First-principles data

## Cd4AgAl3 (No. 123)
LDA (VWN) results
density of electronic states g(E) within roughly 0.2 eV on either side of the Fermi level: 0.373 states/eV per atom

## TaW3S5Se3 (Cm), -1% biaxial strain in the (100) plane
r²SCAN+D3(BJ) results
cell volume per atom: 19 A^3/atom